First-principles data

With RPBE on r2SCAN geometries, we obtain for the As PKA in ordered In<sub>0.5</sub>Ga<sub>0.5</sub>As (zinc blende with CuAu ordering, recoil atom bonded to 2 Ga and 2 In, 144-atom cell, T = 0 K, recoil along [-1 0.25 0.08], 41° away from the closest nearest-neighbour bond direction, passing 1.6 Å from the Ga atom 1.9 Å ahead, one MD trajectory, recoil energy 17.2 eV) (remark: not checked against measurements) an excess potential energy ΔE<sub>pot</sub> over the pristine lattice at the trajectory's highest-energy snapshot of 12.28 eV.
Calculations on an In atom (bonded to 6 O; to 5 O without the defect; 3.94 Å from the defect) at an O vacancy with one H 2.6 Å away (charge -1; as H on metal; the missing O was bonded to 1 In, 1 Ga and 2 Zn; the metals nearest to the vacant site are Ga at 1.6 Å, In at 1.7 Å, Zn at 2.2 Å, Zn at 2.3 Å and Zn at 3.6 Å) in amorphous oxide with a metal composition of In:Ga:Zn = 2:1:1 with r2SCAN (remark: not checked against measurements; a learned potential made the glass; metals trap two of the electrons, and in HSE06 such forms are almost never as stable as charge +1; without the cell's charged background, about 0.2 eV higher per unit of positive charge; with the core hole its sign may differ) yield an initial-state In 1s binding energy relative to the average for indium in the defect-free film of 0.05 eV and an initial-state In 1s core-level binding energy shift relative to the same atom in the defect-free structure of -0.09 eV.
Calculations on the reaction N-H* + SiH3(NiPr2) → N-SiH3* + HNiPr2 (first ligand exchange) on aminated monoclinic HfO2(001), with 3.8 bridging NH2 and 3.8 bridging OH per nm² (A<sub>cell</sub> = 1.06 nm²) with RPBE//r2SCAN+rVV10 (remark: not checked against measurements) yield a reactant E<sub>ad</sub> (negative for exothermic adsorption) of 0.41 eV, an E<sub>rxn</sub> (non-interacting reactants to non-interacting products) of 1.21 eV, a final-state energy with the by-product desorbed, referenced to the isolated reactants (best site found) of 0.00 eV, a reaction energy ΔE<sub>r</sub> before product desorption, referenced to the separated reactants of 1.48 eV and a gaseous product desorption energy of -0.26 eV.
Calculations on the removal of one surface atom as GeH4(g) on Ge(110) bearing one H per top Ge atom, following adsorption of 8.8 H per nm² (1.36 nm² slab cell) with rev-vdW-DF2//r2SCAN+rVV10 (remark: not checked against measurements; a rebuilt layer, which a real surface needn't reach; an upper bound) yield an E<sub>removal</sub> (easiest site found, any ligands from the surface) of 1.06 eV.
Calculations on an O atom (bonded to 2 In and 1 Ga; 3.96 Å from the defect) at an O vacancy with one H 3.4 Å away (charge -1; as H on metal; the missing O was bonded to 3 In and 1 Ga; the metals nearest to the vacant site are In at 1.5 Å, In at 2.0 Å, Ga at 2.2 Å, In at 3.3 Å and Ga at 3.6 Å) in amorphous indium gallium oxide with an atomic In:Ga ratio of 1:1 with r2SCAN (remark: not checked against measurements; a learned potential made the glass; metals trap two of the electrons, and in HSE06 such forms are almost never as stable as charge +1; without the cell's charged background, about 0.2 eV higher per unit of positive charge; with the core hole its sign may differ) yield an initial-state O 1s binding energy relative to the average for oxygen in the defect-free film of -0.15 eV and an initial-state O 1s core-level binding energy shift relative to the same atom in the defect-free structure of -0.25 eV.
With HSE06 ΔSCF on r2SCAN+rVV10 geometries, we obtain for an O atom (bonded to C and Si of the surface) of reacted atomic O (turned into CH3O (with CH3 from the slab, on Si)) on a-SiO<sub>2</sub> capped with 2.1 trimethylsiloxy and 2.1 OH groups per nm² (adsorbed at a surface density of 0.69 × 10¹⁴ per cm²) (remark: not checked against measurements; one small patch, and a learned potential made the glass; the surface is metastable, as it has a lower form; other products may be lower) an oxygen 1s core-electron binding energy shift (ΔCEBE) from O bonded to 2 H in gaseous H<sub>2</sub>O of -2.97 eV.
Calculations on gaseous CaBr (name: calcium monobromide) with binary-encounter-Bethe (BEB) theory on G0W0 levels//ωB97X-D3(BJ) (remark: not checked against measurements) yield a total electron-impact ionization cross section Q<sub>ion</sub>(8 eV) of 0.905 Å², a total electron-impact ionization cross section Q<sub>ion</sub>(10 eV) of 1.77 Å², a total electron-impact ionization cross section Q<sub>ion</sub>(12 eV) of 3.33 Å², a total electron-impact ionization cross section Q<sub>ion</sub>(15 eV) of 5.34 Å², a total electron-impact ionization cross section Q<sub>ion</sub>(20 eV) of 7.45 Å² and a total electron-impact ionization cross section Q<sub>ion</sub>(30 eV) of 9.31 Å².
With HSE06, we obtain for Mg on In's site next to P on In's site in zinc-blende InP (space group F-43m) (in its lowest form at each charge) an algebraically smallest eigenvalue of P<sub>ij</sub>, the elastic dipole tensor, in the +1 charge state with E<sub>F</sub> at the valence-band edge (positive if the crystal expands) of -8.3 eV, an intermediate principal value of the force dipole tensor (elastic dipole, positive for dilation of the crystal) in the +1 charge state, E<sub>F</sub> at the valence band top of -7.9 eV and a highest principal component of the elastic dipole tensor, P<sub>max</sub> (charge state +1, Fermi level at the valence band maximum, positive for expansion of the host) of -7.1 eV.
With LAK on r2SCAN geometries, we obtain for an O atom (bonded to 2 In and 2 Ga; 2.70 Å from the defect) at interstitial H (charge -1; as H on metal; nearest metals Ga at 1.6 Å, Ga at 2.9 Å, In at 2.9 Å, In at 3.0 Å and Ga at 3.2 Å) in amorphous indium gallium oxide with an atomic In:Ga ratio of 3:1 (remark: such values missed their lab check; a learned potential made the glass; usually not the lowest form at this charge) an electric quadrupole coupling constant C_Q of the O-17 nucleus of -2.76 MHz.
Calculations on the third transition state of the wet etch of Si by aqueous NH<sub>2</sub>O⁻, for cleavage of the Si-Si bond of the cluster SiH(SiH<sub>3</sub>)F-SiH<sub>3</sub> (3 further explicit waters, etchant at 1 mol/L, associative path; at this point: Si-O forms) with B3LYP-D4/C-PCM yield a r(Si–Si_leaving) of 5.293 angstrom, a magnitude of the imaginary frequency ν‡ of 51 cm^-1, a Si···O distance for the bond being formed of 3.348 angstrom and an angle between the forming bond and the leaving-group bond of 40 deg.
Calculations on C on Mg's site in rutile MgF2 (space group P42/mnm) with r2SCAN with HSE06 band edges yield a q<sub>max</sub> (stable charge states) of 2 e and a q<sub>min</sub> (lowest stable charge state) of -2 e.
With r2SCAN ΔSCF, we obtain for Ga on Hf's site next to W on Hf's site in HfZrO4 (space group Pc) (polar orthorhombic phase, Hf and Zr in alternate (001) planes, charge +1, atom: Ga with 6 O at 1.94 to 2.26 Å, part of the defect) (remark: such values missed their lab check, which had only other elements) a Ga 2p core-level shift with respect to Ga_Hf in the -1 charge state of 0.14 eV, an initial-state Ga 2p binding-energy shift with respect to the Ga_Hf defect with charge -1 of 0.14 eV and a final-state component of the Ga 2p CLS (vs. Ga_Hf with q = -1) of 0.00 eV.
With rev-vdW-DF2, we obtain for CH<sub>3</sub>CH<sub>2</sub>I* dissociation to CH<sub>2</sub>CH<sub>2</sub>I* + H* on (CH<sub>3</sub>)<sub>3</sub>CN/Mo(110) with 2.9 (CH<sub>3</sub>)<sub>3</sub>CN species/nm² (slab cell with a surface area of 1.75 nm²) (remark: not checked against measurements; an adsorbed state may be short-lived) a ΔE<sub>rxn</sub> (species adsorbed separately) of -0.20 eV.
Calculations on defect complex of N_O and F near the interface of amorphous HfO<sub>2</sub> on amorphous In<sub>2</sub>O<sub>3</sub> (5.5 Å deep in a-In<sub>2</sub>O<sub>3</sub>, measured from interface 1) with r2SCAN (remark: one site in one model; one charge is only metastable; the glass itself may hold the carrier; includes a wider rearrangement of the stack; an unsure charge correction; the same calculation in HSE06 missed its lab check) yield a (+4/+3) charge transition level above the VBM of amorphous In<sub>2</sub>O<sub>3</sub> of 1.84 eV.
With rev-vdW-DF2, we obtain for the reaction Rh(acac)(cod)* → Rh(cyclo[CCH2CH2CHCHCH2CH2CH])(acac)* + H* on Rh(211) precovered with 11.2 B per nm² (1.78 nm² cell, acac: acetylacetonate, cod: 1,5-cyclooctadiene) (remark: this method missed its lab check on clean surfaces' barriers; the clean surface was searched harder than the layer; it binds differently on the clean surface) a transition-state destabilisation relative to the clean surface, both energies referenced to the gas (positive = less stable) of 0.78 eV.
With HSE06, we obtain for interstitial H near the Al<sub>2</sub>O<sub>3</sub>/In-terminated InP(001) interface (9.1 Å into the InP from interface 1, the upper cation-terminated (001) face of InP against Al2O3, bonded to 1 P at charge +1, bonded to 1 In at charge -1) (remark: one site in one model; one charge is only metastable; this method missed its lab check; includes rebonding) an ε<sub>vert</sub>(0→+1) − E<sub>VBM</sub>(InP) of 0.82 eV, a reorganization energy in the final charge state, q = 0 → +1 of 0.74 eV and a mass-weighted atomic displacement on charge capture or emission, ΔQ (+1/0) of 9.4 amu^½ Å.